| formula | symmetry | case | theory | remark | result |
|---|---|---|---|---|---|
| ditantalum carbide | P-3m1, no. 164 | vacancy-mediated migration of Al, occupying the Ta lattice site, associated with a missing Ta atom | r²SCAN | not checked against measurements; activation energies built on it missed their lab check | migration energy in the (001) plane 3.41 eV; upper bound on the migration barrier for three-dimensional diffusion 5.78 eV; highest saddle-point energy for solute jumps, relative to the most stable solute–vacancy pair 1.70 eV |
| theta-aluminium oxide | - | H hopping between interstitial positions, path: the lowest for long-range travel along one line, charge -1 | r²SCAN | not checked against measurements | migration barrier 1.33 eV; volume of migration, defined as +∂E_m/∂p 0.6 Å³; rate of change of the diffusion barrier with equibiaxial tensile strain in the (001) plane -26 meV/%; change in migration barrier per unit tensile strain, uniaxial stress along [100] 99 meV/% |
| diffusion of the Al vacancy along the Σ3 (112)[1-10] symmetric tilt grain boundary in CsCl-type NiAl | - | - | GGA-PBEsol | not checked against measurements | migration energy barrier in the [1-10] direction 1.56 eV; migration energy barrier in the [11-1] direction 2.00 eV; lowest-direction migration energy relative to bulk -0.34 eV; migration barrier in the easiest direction minus the bulk's, plus the segregation energy -0.72 eV |
| wurtzite aluminium nitride | P63mc, no. 186 | Ge hopping between interstitial positions, path: the lowest for long-range travel within one plane, charge 0 | r²SCAN | not checked against measurements | migration barrier 1.12 eV |
| HfSiO4 | I41/amd | F migration by the vacancy mechanism, path: the lowest for long-range travel, on O's site, paired with a vacancy of O, charge +1 | r²SCAN | not checked against measurements | migration barrier 4.15 eV |
| CuAu-I ordered In0.5Ga0.5As | P-4m2, no. 115 | O hopping between interstitial positions, an ordered alloy, path: the lowest for long-range travel within one plane, charge 0 | GGA-PBEsol | not checked against measurements | migration barrier 1.21 eV |
| tungsten monocarbide | P-6m2, no. 187 | vacancy-mediated migration of Cu, occupying the W lattice site, associated with a missing W atom | r²SCAN | not checked against measurements; activation energies built on it missed their lab check | migration energy in the (001) plane 3.24 eV; upper bound on the migration barrier for three-dimensional diffusion 4.33 eV; highest saddle-point energy for solute jumps, relative to the most stable solute–vacancy pair 1.64 eV |
| the Ca vacancy on Ca/Si-terminated CrB-type CaSi(001) | - | ideal cut | GGA-PBEsol | the same calculation in r2SCAN missed its lab check on pure metals' adatoms; its lowest form is Si vacancy plus Si on Ca's site; a lower path may exist; this ideal face wouldn't be stable in equilibrium | activation energy for migration across [100] 2.50 eV; hopping barrier across [100] measured from the deepest metastable state on the hop path 1.65 eV |
| Ir | Fm-3m | W migration by the vacancy mechanism, on Ir's site, paired with a vacancy of Ir | RPBE on r2SCAN geometries | not checked against measurements | migration barrier in all three dimensions 2.89 eV; highest saddle-point energy for solute jumps, relative to the most stable solute–vacancy pair 2.89 eV; solute–vacancy binding energy (positive = attractive) -0.08 eV |
| monoclinic ZrO2 | P21/c | B migration by the interstitial mechanism, path: the lowest for long-range travel along one line, charge +3 | GGA-PBEsol | not checked against measurements | migration barrier 0.56 eV |
| copper | Fm-3m, no. 225 | vacancy-mediated migration of Ir, occupying the Cu lattice site, associated with a missing Cu atom | r²SCAN | not checked against measurements | migration barrier in all three dimensions 1.53 eV; highest saddle-point energy for solute jumps, relative to the most stable solute–vacancy pair 1.53 eV; solute–vacancy binding energy (positive = attractive) 0.04 eV |
| cubic boron monoarsenide | - | O hopping between interstitial positions, path: the lowest for long-range travel, charge 0 | HSE | not checked against measurements | migration barrier 2.44 eV; volume of migration, defined as +∂E_m/∂p -2.1 Å³; strain derivative of the migration barrier for biaxial strain in the (001) plane (tensile positive), minimum over orientations -83 meV/%; strain derivative of the migration barrier for biaxial strain in the (001) plane (tensile positive), maximum over orientations 255 meV/%; min. dE_m/dε over orientations (uniaxial stress ∥ [110], tensile ε > 0) -41 meV/%; highest change in migration barrier per unit tensile strain over all orientations, uniaxial stress along [110] 214 meV/% |
| Al self-interstitial migration along the CsCl-type RuAl Σ3[1-10](112) STGB | - | - | RPBE | not checked against measurements | migration energy barrier in the [1-10] direction 0.41 eV; migration energy barrier in the [11-1] direction 0.80 eV |
| titanium disilicide | Fddd, no. 70 | vacancy-mediated migration of Ni, Ti-site substitutional–vacancy pair, vacancy also on the Ti site, a shortest and c longest axis | PBEsol on r2SCAN geometries | not checked against measurements; an upper bound; may be too low, as another hop didn't converge; activation energies built on it missed their lab check | diffusion barrier along [110] 4.12 eV; highest saddle-point energy for solute jumps, relative to the most stable solute–vacancy pair 3.08 eV |
| diffusion of the Al self-interstitial along the Σ11 (113)[1-10] symmetric tilt grain boundary in L12 Al3Sc | - | - | GGA-PBEsol | not checked against measurements | migration energy barrier in the [1-10] direction 0.71 eV; migration energy barrier in the [33-2] direction 0.75 eV; lowest-direction migration energy relative to bulk 0.67 eV; migration barrier in the easiest direction minus the bulk's, plus the segregation energy -0.81 eV |
| tantalum heminitride | P-31m, no. 162 | vacancy-mediated migration of Sn, occupying the Ta lattice site, associated with a missing Ta atom | r²SCAN | not checked against measurements; activation energies built on it missed their lab check | migration energy in the (001) plane 4.18 eV; upper bound on the migration barrier for three-dimensional diffusion 4.62 eV; highest saddle-point energy for solute jumps, relative to the most stable solute–vacancy pair 1.14 eV |
| surface Al vacancy on Al-terminated RhAl(111) (CsCl structure) | - | bulk-truncated surface, most stable termination | r²SCAN | this method missed its lab check on pure metals' adatoms; this ideal face wouldn't be stable in equilibrium | migration barrier 1.44 eV; activation energy for diffusion (formation + migration), stoichiometric crystal at 300 °C 2.03 eV |
| copper dialuminide | I4/mcm, no. 140 | vacancy-mediated migration of Ni, occupying the Al lattice site, associated with a missing Al atom | optB86b-vdW on r2SCAN geometries | not checked against measurements; activation energies built on it missed their lab check | migration energy in the (001) plane 0.85 eV; upper bound on the migration barrier for three-dimensional diffusion 0.88 eV; highest saddle-point energy for solute jumps, relative to the most stable solute–vacancy pair 0.85 eV |
| tantalum mononitride | P-6m2, no. 187 | vacancy-mediated migration of Co, occupying the N lattice site, associated with a missing N atom | optB86b-vdW on r2SCAN geometries | not checked against measurements; a lower path may be missing; activation energies built on it missed their lab check | migration energy in the (001) plane 3.42 eV; highest saddle-point energy for solute jumps, relative to the most stable solute–vacancy pair 3.41 eV |
| Co vacancy on Si-terminated fluorite CoSi2(111) | - | bulk-truncated surface, most stable termination | GGA-PBEsol | the same calculation in r2SCAN missed its lab check on pure metals' adatoms; the saddle point is unconfirmed; this ideal face wouldn't be stable in equilibrium | migration barrier 1.35 eV |
| RuTi | Pm-3m, no. 221 | vacancy-mediated migration of Al, occupying the Ru lattice site, associated with a missing Ru atom | r²SCAN | not checked against measurements; a structure wasn't relaxed in its final electronic state; an upper bound; activation energies built on it missed their lab check | migration barrier in all three dimensions 4.38 eV; highest saddle-point energy for solute jumps, relative to the most stable solute–vacancy pair 2.59 eV |
| hafnium mononitride | Fm-3m, no. 225 | Mn hopping between interstitial positions | r²SCAN | not checked against measurements | migration barrier in all three dimensions 0.58 eV; dissolution energy of Mn at the rate-limiting saddle point (reference: bulk manganese) 8.42 eV |
| fcc gold | - | diffusion of Au-site Al via Au vacancies, path: the lowest for long-range travel | r²SCAN | - | migration barrier 0.33 eV |
| HfO2 | Pca21 | Au migration by the interstitial mechanism, path: the lowest for long-range travel along one line, charge +3 | HSE | not checked against measurements | migration barrier 2.22 eV |
| Ru | P63/mmc | Ni migration by the vacancy mechanism, on Ru's site, paired with a vacancy of Ru | optB86b-vdW on r2SCAN geometries | not checked against measurements | migration barrier in all three dimensions 2.02 eV; highest saddle-point energy for solute jumps, relative to the most stable solute–vacancy pair 1.68 eV; solute–vacancy binding energy (positive = attractive) 0.14 eV |
| A-type lanthanum(III) oxide | - | H hopping between interstitial positions, path: the lowest for long-range travel within one plane, charge -1 | GGA-PBEsol | not checked against measurements | migration barrier 1.38 eV; volume of migration, defined as +∂E_m/∂p 11.6 Å³; rate of change of the diffusion barrier with equibiaxial tensile strain in the (001) plane 70 meV/%; min. dE_m/dε over orientations (uniaxial stress ∥ [100], tensile ε > 0) -76 meV/%; highest change in migration barrier per unit tensile strain over all orientations, uniaxial stress along [100] 59 meV/% |
| Rh | Fm-3m | Li migration by the vacancy mechanism, on Rh's site, paired with a vacancy of Rh | RPBE on r2SCAN geometries | not checked against measurements | migration barrier in all three dimensions 1.52 eV; highest saddle-point energy for solute jumps, relative to the most stable solute–vacancy pair 0.49 eV; solute–vacancy binding energy (positive = attractive) 0.04 eV |
| rock-salt ZrN | Fm-3m | He migration by the interstitial mechanism, path: the lowest for long-range travel | RPBE | not checked against measurements | migration barrier 0.93 eV; volume of migration, defined as +∂E_m/∂p 2.8 Å³; strain derivative of the migration barrier for biaxial strain in the (001) plane (tensile positive), minimum over orientations -210 meV/%; strain derivative of the migration barrier for biaxial strain in the (001) plane (tensile positive), maximum over orientations 9 meV/%; min. dE_m/dε over orientations (uniaxial stress ∥ [100], tensile ε > 0) -86 meV/%; highest change in migration barrier per unit tensile strain over all orientations, uniaxial stress along [100] 94 meV/% |
| tantalum metal | P42/mnm, no. 136 | Ru hopping between interstitial positions | PBEsol on r2SCAN geometries | not checked against measurements; activation energies built on it missed their lab check | diffusion barrier along [001] 1.27 eV; migration barrier in all three dimensions 1.35 eV |
| NbC | Fm-3m | Ru migration by the vacancy mechanism, on Nb's site, paired with a vacancy of Nb | r²SCAN | not checked against measurements; activation energies built on it missed their lab check | migration barrier in all three dimensions 4.26 eV; highest saddle-point energy for solute jumps, relative to the most stable solute–vacancy pair 2.93 eV |
| niobium subnitride | P-31m, no. 162 | vacancy-mediated migration of Si, occupying the Nb lattice site, associated with a missing Nb atom | HSE06 on r2SCAN geometries | not checked against measurements; a hybrid on so coarse a k-mesh is unreliable in a metal; activation energies built on it missed their lab check | migration barrier in all three dimensions 3.40 eV |
| rock-salt titanium mononitride | - | diffusion of N-site P via N vacancies, path: the lowest for long-range travel | GGA-PBEsol | not checked against measurements | migration barrier 3.55 eV |